Computed values

formula  symmetry  method  result
CdNi2TeO6  R3  harmonic phonons (r2SCAN+U, with PBEsol+U's Born charges)  r2SCAN+U frequency of the lowest zone-center optical mode (imaginary reported as negative) 116 cm-1; ω_max(Γ) (r2SCAN+U, no LO-TO splitting) 686 cm-1; lowest phonon frequency at cell-doubling wave vectors (r2SCAN+U, negative if imaginary) 83 cm-1; frequency of the most unstable phonon mode from r²SCAN+U (negative, or 0 if all modes are stable) 0 cm-1; maximum phonon frequency ω_max calculated with r²SCAN+U 697 cm-1; average phonon frequency (r2SCAN+U) 356 cm-1
SrCo2(AsO4)2  P-1, No. 2  harmonic phonons (r2SCAN+U, with PBEsol+U's Born charges)  r2SCAN+U frequency of the lowest zone-center optical mode (imaginary reported as negative) 70 cm-1; ω_max(Γ) (r2SCAN+U, no LO-TO splitting) 899 cm-1; lowest phonon frequency at cell-doubling wave vectors (r2SCAN+U, negative if imaginary) 34 cm-1; frequency of the most unstable phonon mode from r²SCAN+U (negative, or 0 if all modes are stable) 0 cm-1; maximum phonon frequency ω_max calculated with r²SCAN+U 911 cm-1; average phonon frequency (r2SCAN+U) 370 cm-1
Cr2Ta2O11  R-3m  r2SCAN+U+rVV10, harmonic  r2SCAN+U frequency of the lowest zone-center optical mode (imaginary reported as negative) -29 cm-1; ω_max(Γ) (r2SCAN+U, no LO-TO splitting) 1091 cm-1; lowest phonon frequency at cell-doubling wave vectors (r2SCAN+U, negative if imaginary) -55 cm-1; frequency of the most unstable phonon mode from r²SCAN+U (negative, or 0 if all modes are stable) -55 cm-1; maximum phonon frequency ω_max calculated with r²SCAN+U 1102 cm-1
V2O3 (vanadium(III) oxide)  C2/c, No. 15  harmonic phonons (r2SCAN+U, with PBEsol+U's Born charges)  r2SCAN+U frequency of the lowest zone-center optical mode (imaginary reported as negative) 221 cm-1; ω_max(Γ) (r2SCAN+U, no LO-TO splitting) 651 cm-1; lowest phonon frequency at cell-doubling wave vectors (r2SCAN+U, negative if imaginary) 130 cm-1; frequency of the most unstable phonon mode from r²SCAN+U (negative, or 0 if all modes are stable) 0 cm-1; maximum phonon frequency ω_max calculated with r²SCAN+U 697 cm-1; average phonon frequency (r2SCAN+U) 389 cm-1
Ca2CoSi2O7  P-42_1m, No. 113  harmonic phonons (r2SCAN+U, with PBEsol+U's Born charges)  r2SCAN+U frequency of the lowest zone-center optical mode (imaginary reported as negative) 47 cm-1; ω_max(Γ) (r2SCAN+U, no LO-TO splitting) 1028 cm-1; lowest phonon frequency at cell-doubling wave vectors (r2SCAN+U, negative if imaginary) -29 cm-1; frequency of the most unstable phonon mode from r²SCAN+U (negative, or 0 if all modes are stable) -29 cm-1; maximum phonon frequency ω_max calculated with r²SCAN+U 1083 cm-1